Calculated properties

compound & space group & system & method & remark & result \\
\hline
(11$\bar{2}$0) layered LiRhO$_2$ surface & - & thickness t = 4.6 Å & DFT (PBEsol) & - & work function Φ 4.34 eV \\
palladium gold telluride (Pd$_8$Au$_2$Te) & C2/m & - & DFT (PBEsol) & without LO-TO splitting & ω$_{max}$(Γ) 191 cm^-1 \\
ordered Cd$_{0.75}$Zn$_{0.25}$Te & Pm & neutral vacancy on the Te sublattice (V$_{Te}$) (site 3 of 4), 32-atom supercell, referenced to the pure elements & r2SCAN meta-GGA & - & E$_{form}$ 2.84 eV \\
strontium hafnium platinum oxide (Sr$_2$HfPtO$_6$) & C2/m & neutral vacancy on the O sublattice (V$_{O}$) (4-fold site), cell size N$_{atoms}$ = 30 & DD-RSH-CAM & - & theoretical widest gap in the density of states around E$_F$ 4.195 eV; theoretical energy gap between occupied and unoccupied states 4.195 eV \\
Ti6CuTe2 & P-62m & - & DFT (PBEsol) & - & average DOS within approximately ±0.4 eV of the Fermi level 0.883 states/eV per atom \\
As2Se3 & C2/m & Ir substituting for As (3-fold site), 1 in 12 & MACE-MPA-0 (machine-learned potential) & doubtful: it includes the strain energy of another functional's geometry & substitutional energy 0.28 eV \\
Cu2Al & I41/amd & (001) surface, 5.6 Å film & HISS & - & work function Φ 4.39 eV \\
Hf$_6$Zr$_2$CN$_7$ & Pmmm & neutral vacancy on the Hf sublattice (V$_{Hf}$) (site 1 of 4), cell size N$_{atoms}$ = 32 & r2SCAN meta-GGA & - & average outward relaxation of the first-neighbor shell around the defect 0.089 angstrom; max. displacement of host atoms 0.101 angstrom \\
Ba-Sr-Ag-Bi compound BaSrAgBi & F$\bar{4}$3m & (110) surface plane, thickness t = 11.5 Å & HSEsol & - & ionization potential 3.05 eV \\
Rb2CaZn2Se3S & Cm & - & DFT (PBEsol) & - & bulk modulus B 28 GPa \\
chalcopyrite CdGeAs$_2$ & - & N incorporated on the As sublattice (N$_{As}$), on 1 of 16 sublattice sites & r2SCAN meta-GGA & - & substitutional energy 1.23 eV \\
ScZnIn2 & Cmcm & (001) surface, 9.9 Å film & mBEEF & - & theoretical energy band gap 0.00 eV \\
Au-In compound AuIn & P6$_3$/mmc & (10$\bar{1}$0) surface plane, thickness t = 7.4 Å & DFT-LDA & doubtful & average DOS within approximately ±0.2 eV of the Fermi level 0.485 states/eV per atom \\
strontium manganese antimonide (SrMnSb$_2$) & P4/nmm & - & r2SCAN meta-GGA & not the ground state; doubtful & spin polarisation near the Fermi level -37.23 % \\
LaAt3 & Cmcm & - & rVV10 & - & hole effective mass (harmonic mean over directions) 0.405 m_0; G$_{VRH}$ 10.55 GPa; Young's modulus (Voigt–Reuss–Hill average) 27.19 GPa; ν$_H$ 0.289 \\
Zr2TiSe3Te3 & Cm & sheet, 1 layer & rVV10 & - & cleavage energy 0.41 J/m² \\
(10$\bar{1}$0) Cd$_3$S$_2$Te surface & P6$_3$mc & thickness t = 3.7 Å & DFT-LDA & - & electron affinity (EA) 4.06 eV \\
CaLa2ZrO6 & P21/c & - & DFT (PBEsol) & - & average electron effective mass 1.88 m_0 \\
NaNiO2 & Pmmn & (100) surface, 8.4 Å film & MS-B86bl & - & total magnetic moment per atom 0.38 μB per atom \\
Y-Ni-Au compound Y$_5$NiAu$_4$ & P4/mmm & (110) surface plane, thickness t = 5.0 Å & HISS & doubtful: it includes the strain energy of another functional's geometry & surface energy γ 1.03 J/m² \\
scandium manganese lead silicide (Sc$_4$Mn$_4$PbSi$_3$) & I4mm & - & MACE-MPA-0 (machine-learned potential) & - & volume 17.5 A^3/atom \\
ordered Sn$_{0.0625}$Ge$_{0.9375}$ & Amm2 & neutral vacancy on the Ge sublattice (V$_{Ge}$) (site 4 of 11), 32-atom simulation cell, Sn-rich chemical potentials & BEEF-vdW & doubtful: it includes the strain energy of another functional's geometry & E$_{form}$ 1.73 eV \\
tungsten boride (W$_2$B) & I4/mcm & Sr incorporated on the W sublattice (Sr$_{W}$), on 1 of 16 sublattice sites & DFT (PBEsol) & - & average DOS within approximately ±0.4 eV of the Fermi level 0.511 states/eV per atom \\
Cr-Fe-Ni compound CrFe$_2$Ni$_5$ & I4/mmm & - & PET-OMat-S (machine-learned potential) & - & formation energy -0.02 eV atom⁻¹ \\